First-principles data

| formula | symmetry | system | method | isotropic ¹³C hyperfine coupling constant [MHz] | anisotropic ¹³C HFC A$_{aniso}$ (A∥ = A$_{iso}$ + 2A_aniso) [MHz] | Voronoi spin population of the atom [electrons] |
|---|---|---|---|---|---|---|
| cubic diamond (carbon) | - | point defect Ag$_{\mathrm{C}}$, charge +2, spin 1/2, about C3v symmetry, nucleus: C with 3 C at 1.47 to 1.50 Å and 1 Ag at 1.90 Å, 3.16 Å from the atom with the most spin, mean of 3 alike | DD-PBE0 on HSE06 geometries | 3.35 | 4.54 | 0.033 |
| 4H-carborundum | P6$_3$mc, No. 186 | C$_{\mathrm{Si}}$-N$_{\mathrm{C}}$ complex, 4H polytype, charge 0, spin 1/2, on the hexagonal site of C and the quasi-cubic site of Si, about Cs symmetry, nucleus: C with 1 C at 1.57 Å and 3 Si at 1.91 to 1.93 Å, 1.57 Å from the atom with the most spin | DD-PBE0 on HSE06 geometries | -19.5 | 1.49 | 0.017 |